Simulation summary

Sr2MgCl6 in C2/m by r2SCAN+D3(BJ) -> mean distance from the Cl site to its 3 nearest neighbours 2.823 Å
Ag5 O4 S1 Sb1 in P4/nmm by TM -> density of states within about 0.4 eV of the Fermi level 0.137 states/eV per atom
Cu4 Ge1 Hg2 S8 Si1 in Amm2 by r²SCAN -> hole mass (harmonic mean over directions) 0.343 m_e
Ag1 Ir2 Rh3 in P3m1 by r²SCAN -> density of states within about 0.2 eV of the Fermi level 1.228 states/eV per atom